{"formula": "clean Ni(111) single-crystal surface", "case": "ordered monolayer of the phosphonic acid C10H6F17O3P (R-PO(OH)2 → RPO3H* + ½ H2, R = 1H,1H,2H,2H-perfluorodecyl), coverage 2.75 molecules nm⁻², 1 per surface cell", "xc": "rev-vdW-DF2", "N_gauche in the tails [per cell]": 0, "mean molecule–substrate bond count [per molecule]": 3, "mean d(O_mol–Ni_surf) [Å]": 2.04}